We ran DFT (r2SCAN) on tetragonal pentamolybdenum trisilicide (space group I4/mcm, No. 140) ((110)-plane biaxial strain: +4.5%, cell clamped out of plane) and found that its density of states within about 0.4 eV of the Fermi level is 0.672 states/eV per atom. We ran DFT-PBEsol on K2TaBiO6 (space group Fm-3m) (remark: without LO-TO splitting) and found that its highest zone-center phonon is 823 cm⁻¹.